r2SCAN+rVV10 gives triclinic C14H10IN3O2 (space group P-1, no. 2) an average QTAIM charge of C of 0.09 e, an average QTAIM charge of H of 0.09 e, an average QTAIM charge of O of -0.50 e, an average QTAIM charge of N of -0.43 e and an average QTAIM charge of I of 0.13 e.